Simulation summary

PBE run on hexagonal CaTa2B6 (P6/mmm, hexagonal) finished: volume = 10 Å³/atom
r²SCAN+rVV10 run on RbNaIn2Te4 (P4/mcc) finished: volume = 33 Å³/atom